| crystal | case | functional | remark | core-level P 2p binding-energy shift (relative to P on Si's site at charge +1) [eV] |
|---|---|---|---|---|
| 4H-silicon carbide | Ti substituting for Si neighboring P substituting for Si, 4H polytype, charge +1, on the Si site with 4 C at 1.88 to 1.89 Å, atom: P with 4 C at 1.78 to 1.83 Å, part of the defect | HSE06 ΔSCF on r2SCAN geometries | such values missed their lab check, which had only other elements | -0.06 |